compound; system; theory; remark; result
amorphous In-Ga-Zn oxide (In:Ga:Zn = 5:1:3); "In atom (with a share of the trapped electrons; neighbours O at 2.09, 2.17, 2.28 and 2.35 Å; nearest metal In at 2.76 Å; 1.84 Å from the defect) at an O vacancy with one H 2.4 Å away (charge -1; as H on metal; the missing O was bonded to 2 In, 1 Ga and 1 Zn; the metals nearest to the vacant site are In at 1.5 Å, In at 1.8 Å, Zn at 2.6 Å, Ga at 2.9 Å and Zn at 3.7 Å)"; DFT (r2SCAN); "such values missed their lab check, which had only other elements; a learned potential made the glass; it may ionize in a larger cell; metals trap two of the electrons, and in HSE06 such forms are almost never as stable as charge +1"; "¹¹⁵In C_Q -190 MHz; asymmetry ηQ of the quadrupole coupling tensor 0.51"
a-In2O3; "In atom (bonded to 6 O; to 5 O without the defect; 2.54 Å from the defect) at interstitial H (charge -1; as a hydroxyl; nearest metals In at 2.4 Å, In at 2.5 Å, In at 2.7 Å, In at 2.9 Å and In at 2.9 Å)"; DFT (r2SCAN); "such values missed their lab check, which had only other elements; a learned potential made the glass; it may ionize in a larger cell; metals trap two of the electrons, and in HSE06 such forms are almost never as stable as charge +1; includes a lasting rearrangement of the glass"; "¹¹⁵In C_Q 272 MHz; asymmetry ηQ of the quadrupole coupling tensor 0.45"
amorphous In-Ga-Zn-O (In:Ga:Zn = 3:2:1); "In atom (bonded to 6 O; to 5 O without the defect; 3.02 Å from the defect) at an O vacancy (charge 0; the missing O was bonded to 3 In; nearest metals In at 1.9 Å, In at 1.9 Å, In at 2.5 Å, In at 3.0 Å and Ga at 3.4 Å)"; HSE06 on r2SCAN geometries; "such values missed their lab check, which had only other elements; a learned potential made the glass"; ¹¹⁵In C_Q 399 MHz
amorphous In-Ga oxide (In:Ga = 2:1); In atom (bonded to 6 O at 2.10 to 2.34 Å), defect-free, quenched sample 6; DFT (r2SCAN); "such values missed their lab check, which had only other elements; a learned potential made the glass"; "¹¹⁵In C_Q 105 MHz; asymmetry ηQ of the quadrupole coupling tensor 0.68"
amorphous In-Ga oxide (In:Ga = 1:2); "In atom (bonded to 7 O; 3.56 Å from the defect) at an O vacancy (charge +2; the missing O was bonded to 2 Ga; nearest metals Ga at 2.2 Å, Ga at 2.7 Å, Ga at 2.9 Å, In at 3.4 Å and In at 3.5 Å)"; DFT (r2SCAN); "such values missed their lab check, which had only other elements; a learned potential made the glass"; "¹¹⁵In C_Q -53 MHz; asymmetry ηQ of the quadrupole coupling tensor 0.73"
amorphous In-Ga-Zn-O (In:Ga:Zn = 5:1:6); In atom (bonded to 5 O at 2.13 to 2.33 Å), non-defective cell, melt-quench realization 5; DFT (r2SCAN); "such values missed their lab check, which had only other elements; a learned potential made the glass"; "¹¹⁵In C_Q -124 MHz; asymmetry ηQ of the quadrupole coupling tensor 0.77"
amorphous indium zinc oxide with an atomic In:Zn ratio of 1:3; "In atom (bonded to 4 O; 2.50 Å from the defect) at interstitial H (charge -1; as H on metal; nearest metals Zn at 1.7 Å, In at 1.9 Å, Zn at 2.2 Å, In at 2.5 Å and Zn at 2.9 Å)"; LAK on r2SCAN geometries; "such values missed their lab check, which had only other elements; a learned potential made the glass; usually not the lowest form at this charge"; ¹¹⁵In C_Q 273 MHz
amorphous In-Ga-Zn-O (In:Ga:Zn = 1:1:2); "In atom (bonded to 4 O; to 5 O without the defect; 2.22 Å from the defect) at an O vacancy (charge 0; the missing O was bonded to 2 In and 1 Ga; nearest metals Ga at 1.5 Å, In at 1.7 Å, In at 2.2 Å, Ga at 3.3 Å and Ga at 3.5 Å)"; HSE06 on r2SCAN geometries; "such values missed their lab check, which had only other elements; a learned potential made the glass"; ¹¹⁵In C_Q 263 MHz